polar orthorhombic HfO₂ (space group 29) with cation-site Gd at 6.25% and compensating O vacancies on 1.56% of the O sublattice, (111) film, 0% biaxial strain, one Hf₃₀Gd₂O₆₃ SQS, lowest-barrier unconstrained switching path found, 32 f.u. | HSE06 on r2SCAN+rVV10 geometries (remark: not checked against measurements) | ferroelectric switching barrier: 44.3 meV per formula unit